Calculations on the (111) CsCl-type HfIr surface with PBEsol yield an E_vac − E_F of 3.55 eV.